Relaxed structures from a DFT study of these cases:
- the Si-F pair (Si on Ru's site and F off-centre on a vacant Ru site) in Ru (P63/mmc); 96-site supercell
- Si on Ru's site in Ru (P63/mmc); 96-site supercell
- F off-centre on a vacant Ru site in Ru (P63/mmc); 96-site supercell

They can include metastable forms, forms that only their symmetry keeps from distorting, and reference structures, such as a clean host or a free molecule. Many lattices were held, and may come from another functional. Learned potentials proposed many of the starting structures, and made any amorphous part.

A supercell with Si in place of Ru and F in place of Ru (1 F, 94 Ru and 1 Si atoms), relaxed in r2SCAN:
96
Lattice="10.8325 0 0 -5.4162 9.3812 0 0 0 12.8055" pbc="T T T"
Ru 1.366 3.893 1.05
Ru 4.082 8.597 1.05
Ru 2.765 1.595 1.058
Ru 5.411 1.563 1.069
Ru 8.085 1.58 1.075
Ru -1.388 3.935 1.075
Ru 4.056 3.904 1.07
Ru 6.77 3.909 1.074
Ru -0.001 6.248 1.073
Ru -2.71 6.259 1.069
Ru 2.705 6.256 1.073
Ru 5.418 6.262 1.07
Ru -4.061 8.535 1.058
Ru -1.351 8.597 1.054
Ru 1.359 8.603 1.073
Si -0.233 1.698 1.172
Ru 1.327 0.798 3.169
Ru 4.053 0.787 3.188
Ru 6.762 0.784 3.211
Ru 9.461 0.779 3.225
Ru -0.007 3.143 3.225
Ru 2.708 3.127 3.194
Ru 5.413 3.128 3.208
Ru 8.118 3.131 3.211
Ru -1.36 5.478 3.211
Ru 1.354 5.467 3.2
Ru 4.057 5.475 3.208
Ru 6.768 5.474 3.208
Ru -2.717 7.823 3.188
Ru -0.004 7.82 3.204
Ru 2.713 7.82 3.2
Ru 5.416 7.818 3.194
Ru -0.001 1.564 5.318
Ru 2.701 1.565 5.326
Ru 5.409 1.562 5.336
Ru 8.115 1.567 5.345
Ru -1.362 3.915 5.345
Ru 4.055 3.907 5.331
Ru 6.771 3.908 5.337
Ru -2.711 6.261 5.336
Ru -0.001 6.256 5.336
Ru 2.702 6.258 5.338
Ru 5.414 6.261 5.331
Ru -4.067 8.605 5.326
Ru -1.361 8.604 5.344
Ru 1.352 8.599 5.336
Ru 1.358 3.912 5.353
Ru 4.062 8.595 5.353
Ru 1.353 0.783 7.482
Ru 4.055 0.789 7.476
Ru 6.769 0.78 7.469
Ru 9.484 0.783 7.477
Ru 0.002 3.121 7.477
Ru 2.705 3.12 7.471
Ru 5.415 3.127 7.468
Ru 8.127 3.126 7.48
Ru -1.353 5.474 7.469
Ru 1.354 5.471 7.476
Ru 4.059 5.474 7.463
Ru 6.77 5.474 7.468
Ru -2.718 7.82 7.476
Ru -0.002 7.819 7.474
Ru 2.709 7.818 7.476
Ru 5.421 7.824 7.471
Ru 0.025 1.549 9.607
Ru 2.694 1.551 9.608
Ru 5.427 1.565 9.594
Ru 8.121 1.563 9.602
Ru -1.355 3.912 9.602
Ru 1.353 3.897 9.624
Ru 4.067 3.914 9.595
Ru 6.773 3.907 9.601
Ru -2.704 6.244 9.594
Ru 5.414 6.247 9.595
Ru 0.004 6.253 9.602
Ru 2.709 6.253 9.598
Ru -4.059 8.618 9.608
Ru -1.358 8.602 9.613
Ru 1.357 8.596 9.602
Ru 4.072 8.607 9.624
Ru 4.112 0.78 11.72
Ru 6.777 0.786 11.739
Ru 9.488 0.793 11.74
Ru -0.005 3.113 11.74
Ru 5.42 3.128 11.732
Ru 8.119 3.13 11.732
Ru 2.743 3.165 11.723
Ru -1.354 5.464 11.739
Ru 1.358 5.472 11.738
Ru 4.068 5.469 11.741
Ru 6.772 5.469 11.732
Ru -2.681 7.775 11.72
Ru 0.006 7.814 11.737
Ru 2.71 7.814 11.738
Ru 5.401 7.769 11.723
F 1.38 0.767 12.488

A supercell with Si in place of Ru and F in place of Ru (1 F, 94 Ru and 1 Si atoms), relaxed in r2SCAN:
96
Lattice="10.8325 0 0 -5.4162 9.3812 0 0 0 12.8055" pbc="T T T"
F 4.083 8.585 0.368
Ru 2.713 1.58 1.07
Ru 5.417 1.557 1.068
Ru 8.11 1.607 1.073
Si 0.021 1.67 1.093
Ru -1.371 3.92 1.069
Ru 1.381 3.935 1.064
Ru 4.056 3.905 1.069
Ru 6.782 3.911 1.063
Ru 0 6.25 1.071
Ru 2.681 6.209 1.083
Ru 5.44 6.211 1.079
Ru -2.706 6.26 1.072
Ru -4.016 8.574 1.082
Ru -1.358 8.592 1.063
Ru 1.306 8.591 1.08
Ru 1.33 0.778 3.184
Ru 4.062 0.782 3.207
Ru 6.78 0.777 3.187
Ru 9.485 0.766 3.19
Ru 0.009 3.13 3.211
Ru 2.713 3.127 3.209
Ru 5.419 3.125 3.209
Ru 8.121 3.135 3.209
Ru -1.355 5.47 3.207
Ru 1.352 5.466 3.212
Ru 4.063 5.476 3.194
Ru 6.778 5.466 3.212
Ru -2.697 7.813 3.214
Ru -0.008 7.815 3.209
Ru 2.728 7.822 3.194
Ru 5.399 7.82 3.202
Ru -0.006 1.561 5.317
Ru 2.707 1.562 5.332
Ru 5.418 1.561 5.334
Ru 8.132 1.56 5.321
Ru -1.356 3.911 5.341
Ru 1.359 3.911 5.345
Ru 4.06 3.908 5.332
Ru 6.773 3.904 5.341
Ru -2.708 6.255 5.34
Ru 0.002 6.254 5.336
Ru 2.706 6.262 5.33
Ru 5.419 6.264 5.325
Ru -4.065 8.594 5.326
Ru -1.352 8.604 5.342
Ru 1.361 8.595 5.329
Ru 4.065 8.597 5.317
Ru 1.349 0.779 7.461
Ru 4.061 0.786 7.471
Ru 6.772 0.782 7.46
Ru 9.481 0.783 7.469
Ru 0.001 3.124 7.471
Ru 2.707 3.125 7.471
Ru 5.415 3.127 7.471
Ru 8.128 3.125 7.472
Ru -1.355 5.475 7.469
Ru 1.36 5.476 7.472
Ru 4.062 5.475 7.46
Ru 6.767 5.474 7.472
Ru -2.71 7.82 7.472
Ru 0.004 7.821 7.472
Ru 2.71 7.818 7.468
Ru 5.418 7.824 7.469
Ru -0.007 1.566 9.623
Ru 2.702 1.562 9.605
Ru 5.418 1.562 9.601
Ru 8.126 1.567 9.61
Ru -1.357 3.915 9.596
Ru 1.358 3.913 9.599
Ru 4.058 3.911 9.604
Ru 6.772 3.907 9.6
Ru -2.707 6.255 9.598
Ru -0.002 6.254 9.601
Ru 2.704 6.261 9.609
Ru 5.42 6.26 9.613
Ru -4.064 8.597 9.617
Ru -1.354 8.604 9.6
Ru 1.355 8.596 9.614
Ru 4.064 8.599 9.602
Ru 4.058 0.785 11.733
Ru 9.475 0.842 11.728
Ru 0.003 3.13 11.73
Ru 2.714 3.128 11.732
Ru 5.415 3.127 11.73
Ru 8.123 3.129 11.732
Ru -1.358 5.474 11.734
Ru 1.356 5.474 11.734
Ru 4.059 5.472 11.748
Ru 6.773 5.474 11.73
Ru -2.708 7.817 11.731
Ru 0 7.816 11.735
Ru 2.666 7.793 11.731
Ru 5.462 7.789 11.728
Ru 1.327 0.784 11.765
Ru 6.769 0.782 11.75

A supercell with Si in place of Ru and F in place of Ru (1 F, 94 Ru and 1 Si atoms), relaxed in r2SCAN:
96
Lattice="10.8325 0 0 -5.4162 9.3812 0 0 0 12.8055" pbc="T T T"
Ru 6.729 3.933 1.049
Ru 8.122 1.531 1.067
Si 0.008 1.559 1.083
Ru 2.72 1.575 1.063
Ru 5.423 1.562 1.079
Ru -1.328 3.927 1.067
Ru 1.371 3.913 1.061
Ru 4.058 3.908 1.064
Ru -2.703 6.249 1.079
Ru 0.003 6.252 1.063
Ru 2.706 6.255 1.062
Ru 5.415 6.258 1.064
Ru -4.067 8.584 1.063
Ru -1.356 8.6 1.061
Ru 1.357 8.598 1.063
Ru 4.067 8.583 1.061
F 8.106 3.138 2.508
Ru 6.755 0.744 3.216
Ru 9.513 0.732 3.22
Ru 1.344 0.787 3.2
Ru 4.064 0.781 3.201
Ru 0.06 3.122 3.22
Ru 2.713 3.137 3.201
Ru 5.374 3.13 3.215
Ru -1.329 5.504 3.216
Ru 1.357 5.471 3.205
Ru 4.063 5.472 3.207
Ru 6.747 5.508 3.215
Ru -2.707 7.816 3.201
Ru 0.004 7.815 3.198
Ru 2.71 7.816 3.205
Ru 5.41 7.809 3.201
Ru -0.006 1.567 5.315
Ru 2.709 1.564 5.341
Ru 5.422 1.567 5.327
Ru 8.12 1.588 5.326
Ru -1.377 3.9 5.326
Ru 1.362 3.915 5.342
Ru 4.051 3.91 5.342
Ru 6.791 3.897 5.33
Ru -2.708 6.247 5.327
Ru 0.006 6.261 5.341
Ru 2.706 6.255 5.343
Ru 5.41 6.263 5.342
Ru -4.062 8.599 5.341
Ru -1.357 8.601 5.339
Ru 1.351 8.591 5.341
Ru 4.061 8.59 5.342
Ru 1.35 0.784 7.468
Ru 4.064 0.784 7.467
Ru 6.776 0.785 7.46
Ru 9.471 0.786 7.464
Ru -0.007 3.131 7.464
Ru 2.702 3.123 7.475
Ru 5.419 3.133 7.462
Ru 8.127 3.126 7.454
Ru -1.354 5.466 7.46
Ru 1.352 5.473 7.471
Ru 4.062 5.473 7.47
Ru 6.767 5.467 7.462
Ru -2.709 7.815 7.467
Ru -0.004 7.82 7.477
Ru 2.707 7.819 7.471
Ru 5.417 7.825 7.475
Ru -0.002 1.565 9.613
Ru 2.71 1.563 9.605
Ru 5.418 1.564 9.592
Ru 8.119 1.565 9.604
Ru -1.358 3.912 9.604
Ru 1.351 3.91 9.606
Ru 4.06 3.907 9.606
Ru 6.771 3.909 9.602
Ru -2.708 6.252 9.592
Ru -0.004 6.253 9.609
Ru 2.706 6.255 9.599
Ru 5.417 6.257 9.606
Ru -4.061 8.598 9.605
Ru -1.357 8.601 9.608
Ru 1.353 8.604 9.609
Ru 4.06 8.601 9.606
Ru 1.344 0.788 11.739
Ru 4.066 0.785 11.737
Ru 6.777 0.781 11.749
Ru 9.483 0.787 11.744
Ru -0.003 3.121 11.744
Ru 2.712 3.128 11.732
Ru 5.417 3.132 11.744
Ru 8.121 3.129 11.726
Ru -1.35 5.467 11.749
Ru 1.356 5.474 11.734
Ru 4.06 5.474 11.732
Ru 6.767 5.469 11.744
Ru -2.709 7.812 11.737
Ru 0 7.818 11.736
Ru 2.708 7.815 11.734
Ru 5.418 7.814 11.732

A supercell with Si in place of Ru and F in place of Ru (1 F, 94 Ru and 1 Si atoms), relaxed in r2SCAN:
96
Lattice="10.8325 0 0 -5.4162 9.3812 0 0 0 12.8055" pbc="T T T"
Si 0 1.564 1.021
Ru 2.72 1.574 1.078
Ru 5.416 1.562 1.066
Ru 8.113 1.574 1.078
Ru -1.369 3.913 1.078
Ru 1.369 3.913 1.078
Ru 4.055 3.905 1.065
Ru 6.777 3.905 1.065
Ru -2.706 6.255 1.066
Ru 0 6.255 1.063
Ru 2.706 6.255 1.066
Ru 5.416 6.262 1.065
Ru -4.066 8.584 1.078
Ru -1.353 8.599 1.063
Ru 1.353 8.599 1.063
Ru 4.066 8.584 1.078
Ru 1.351 0.783 3.185
Ru 4.064 0.778 3.199
Ru 6.768 0.778 3.199
Ru 9.481 0.783 3.185
Ru 0 3.124 3.185
Ru 2.715 3.131 3.217
Ru 5.416 3.129 3.197
Ru 8.117 3.131 3.217
Ru -1.352 5.476 3.199
Ru 1.352 5.476 3.199
Ru 4.064 5.471 3.197
Ru 6.768 5.471 3.197
Ru -2.704 7.818 3.199
Ru 0 7.818 3.199
Ru 2.704 7.818 3.199
Ru 5.416 7.809 3.217
F 0 1.564 4.66
Ru 2.754 1.563 5.345
Ru 5.416 1.556 5.335
Ru 8.079 1.563 5.345
Ru -1.376 3.949 5.345
Ru 1.376 3.949 5.345
Ru 4.06 3.907 5.336
Ru 6.773 3.907 5.336
Ru -2.702 6.258 5.335
Ru 0 6.255 5.338
Ru 2.702 6.258 5.335
Ru 5.416 6.257 5.336
Ru -4.039 8.56 5.345
Ru -1.353 8.599 5.338
Ru 1.353 8.599 5.338
Ru 4.039 8.56 5.345
Ru 1.335 0.793 7.468
Ru 4.07 0.78 7.475
Ru 6.763 0.78 7.475
Ru 9.498 0.793 7.468
Ru 0 3.105 7.468
Ru 2.698 3.121 7.462
Ru 5.416 3.127 7.475
Ru 8.134 3.121 7.462
Ru -1.357 5.48 7.475
Ru 1.357 5.48 7.475
Ru 4.062 5.472 7.475
Ru 6.77 5.472 7.475
Ru -2.703 7.812 7.475
Ru 0 7.818 7.474
Ru 2.703 7.812 7.475
Ru 5.416 7.829 7.462
Ru 0 1.564 9.601
Ru 2.707 1.56 9.595
Ru 5.416 1.564 9.607
Ru 8.126 1.56 9.595
Ru -1.35 3.909 9.595
Ru 1.35 3.909 9.595
Ru 4.058 3.906 9.602
Ru 6.774 3.906 9.602
Ru -2.708 6.254 9.607
Ru 0 6.253 9.606
Ru 2.708 6.254 9.607
Ru 5.416 6.259 9.602
Ru -4.06 8.602 9.595
Ru -1.355 8.6 9.606
Ru 1.355 8.6 9.606
Ru 4.06 8.602 9.595
Ru 1.348 0.786 11.735
Ru 4.059 0.785 11.74
Ru 6.774 0.785 11.74
Ru 9.485 0.786 11.735
Ru 0 3.12 11.735
Ru 2.707 3.127 11.727
Ru 5.416 3.127 11.737
Ru 8.125 3.127 11.727
Ru -1.355 5.468 11.74
Ru 1.355 5.468 11.74
Ru 4.063 5.472 11.737
Ru 6.77 5.472 11.737
Ru -2.712 7.819 11.74
Ru 0 7.818 11.736
Ru 2.712 7.819 11.74
Ru 5.416 7.819 11.727

A supercell with Si in place of Ru and F in place of Ru (1 F, 94 Ru and 1 Si atoms), relaxed in r2SCAN:
96
Lattice="10.8325 0 0 -5.4162 9.3812 0 0 0 12.8055" pbc="T T T"
Si -0.092 1.581 0.976
Ru 2.715 1.549 1.051
Ru 5.414 1.564 1.064
Ru 8.102 1.58 1.055
Ru -1.382 3.924 1.055
Ru 1.359 3.889 1.08
Ru 4.067 3.921 1.057
Ru 6.773 3.906 1.062
Ru 0.001 6.248 1.063
Ru -2.713 6.263 1.07
Ru 2.703 6.252 1.065
Ru 5.413 6.257 1.068
Ru -4.071 8.637 1.072
Ru -1.362 8.6 1.082
Ru 1.355 8.599 1.06
Ru 4.069 8.587 1.081
Ru 4.124 0.766 3.204
Ru 6.779 0.787 3.2
Ru 9.471 0.78 3.187
Ru -0.048 3.108 3.2
Ru 5.419 3.134 3.204
Ru 8.125 3.132 3.202
Ru 2.782 3.158 3.201
Ru -1.352 5.461 3.2
Ru 1.357 5.477 3.199
Ru 4.064 5.466 3.202
Ru 6.77 5.469 3.204
Ru -2.712 7.824 3.206
Ru 0.003 7.806 3.201
Ru 2.705 7.804 3.202
Ru 5.427 7.811 3.207
F 1.418 1.421 3.264
Ru 5.426 1.565 5.343
Ru 8.121 1.563 5.341
Ru -1.358 3.916 5.344
Ru 1.354 3.895 5.316
Ru 4.071 3.917 5.349
Ru 6.774 3.906 5.338
Ru -2.702 6.249 5.338
Ru 0.005 6.248 5.336
Ru 2.708 6.247 5.343
Ru 5.414 6.253 5.338
Ru -1.356 8.596 5.32
Ru 1.355 8.595 5.338
Ru 4.07 8.603 5.308
Ru -0.011 1.538 5.377
Ru 2.714 1.538 5.359
Ru -4.062 8.611 5.353
Ru 1.353 0.776 7.471
Ru 4.058 0.786 7.453
Ru 6.77 0.78 7.471
Ru 9.48 0.778 7.461
Ru 0.003 3.128 7.47
Ru 2.708 3.125 7.472
Ru 5.419 3.129 7.472
Ru 8.127 3.126 7.466
Ru -1.353 5.475 7.473
Ru 1.355 5.467 7.468
Ru 4.064 5.474 7.477
Ru 6.773 5.474 7.469
Ru -2.71 7.816 7.465
Ru -0.002 7.818 7.469
Ru 2.711 7.816 7.465
Ru 5.418 7.819 7.474
Ru -0.003 1.565 9.618
Ru 2.712 1.568 9.602
Ru 5.413 1.561 9.602
Ru 8.118 1.566 9.597
Ru -1.358 3.912 9.599
Ru 1.358 3.909 9.593
Ru 4.059 3.907 9.607
Ru 6.773 3.912 9.604
Ru -2.709 6.259 9.604
Ru 0 6.256 9.605
Ru 2.704 6.256 9.601
Ru 5.419 6.259 9.609
Ru -4.064 8.596 9.603
Ru -1.358 8.603 9.611
Ru 1.353 8.601 9.603
Ru 4.063 8.595 9.592
Ru 1.341 0.789 11.722
Ru 6.764 0.783 11.732
Ru 9.47 0.78 11.721
Ru -0.005 3.129 11.726
Ru 2.708 3.128 11.748
Ru 5.415 3.13 11.738
Ru 8.118 3.132 11.732
Ru -1.359 5.477 11.734
Ru 1.354 5.465 11.739
Ru 4.059 5.478 11.732
Ru 6.769 5.477 11.742
Ru -0.004 7.819 11.741
Ru 2.71 7.817 11.738
Ru 4.052 0.788 11.755
Ru -2.719 7.826 11.753
Ru 5.416 7.82 11.751

A supercell with Si in place of Ru and F in place of Ru (1 F, 94 Ru and 1 Si atoms), relaxed in r2SCAN:
96
Lattice="10.8325 0 0 -5.4162 9.3812 0 0 0 12.8055" pbc="T T T"
Si 0.001 1.563 1.076
Ru 2.686 1.553 1.077
Ru 5.422 1.563 1.064
Ru 8.106 1.577 1.057
Ru -1.375 3.918 1.057
Ru 1.367 3.901 1.08
Ru 4.067 3.912 1.058
Ru 6.774 3.907 1.061
Ru -2.705 6.249 1.064
Ru 5.416 6.248 1.058
Ru 0.004 6.25 1.061
Ru 2.709 6.254 1.064
Ru -4.064 8.624 1.077
Ru -1.36 8.603 1.08
Ru 1.359 8.598 1.061
Ru 4.075 8.592 1.08
Ru 4.117 0.779 3.192
Ru 6.779 0.786 3.204
Ru 9.462 0.794 3.187
Ru -0.018 3.135 3.187
Ru 5.418 3.128 3.201
Ru 8.122 3.129 3.201
Ru 2.748 3.17 3.194
Ru -1.354 5.462 3.204
Ru 1.36 5.474 3.2
Ru 4.072 5.467 3.207
Ru 6.771 5.47 3.201
Ru -2.678 7.772 3.192
Ru 0.004 7.815 3.2
Ru 2.71 7.812 3.2
Ru 5.399 7.762 3.194
F 1.368 0.774 3.89
Ru 2.755 1.589 5.338
Ru 5.421 1.564 5.343
Ru 8.123 1.566 5.342
Ru -1.357 3.909 5.342
Ru 1.353 3.904 5.314
Ru 4.061 3.907 5.344
Ru 6.771 3.908 5.338
Ru -2.706 6.25 5.343
Ru 0.003 6.255 5.339
Ru 2.71 6.253 5.345
Ru 5.417 6.257 5.344
Ru -4.061 8.546 5.338
Ru -1.352 8.598 5.322
Ru 1.355 8.597 5.339
Ru 4.066 8.603 5.314
Ru -0.045 1.59 5.361
Ru 1.352 0.783 7.467
Ru 4.059 0.787 7.459
Ru 6.768 0.782 7.473
Ru 9.475 0.783 7.468
Ru -0.003 3.13 7.468
Ru 2.706 3.125 7.471
Ru 5.417 3.128 7.475
Ru 8.124 3.128 7.47
Ru -1.355 5.474 7.473
Ru 1.353 5.47 7.468
Ru 4.06 5.474 7.476
Ru 6.77 5.471 7.475
Ru -2.714 7.817 7.459
Ru -0.005 7.821 7.472
Ru 2.71 7.82 7.468
Ru 5.417 7.82 7.471
Ru -0.002 1.565 9.62
Ru 2.711 1.567 9.599
Ru 5.411 1.561 9.602
Ru 8.121 1.565 9.602
Ru -1.357 3.911 9.602
Ru 1.356 3.91 9.605
Ru 4.055 3.905 9.605
Ru 6.771 3.908 9.606
Ru -2.709 6.26 9.602
Ru -0.001 6.256 9.604
Ru 2.703 6.257 9.601
Ru 5.415 6.262 9.605
Ru -4.064 8.596 9.599
Ru -1.36 8.603 9.619
Ru 1.352 8.599 9.604
Ru 4.062 8.597 9.605
Ru 1.343 0.788 11.728
Ru 6.767 0.781 11.733
Ru 9.484 0.791 11.737
Ru -0.005 3.118 11.737
Ru 5.414 3.125 11.736
Ru 8.12 3.13 11.735
Ru -1.355 5.476 11.733
Ru 1.357 5.469 11.741
Ru 4.058 5.475 11.73
Ru 6.771 5.476 11.736
Ru -0.002 7.819 11.744
Ru 2.713 7.817 11.741
Ru 4.051 0.788 11.751
Ru 2.708 3.122 11.752
Ru -2.719 7.824 11.751
Ru 5.421 7.82 11.752
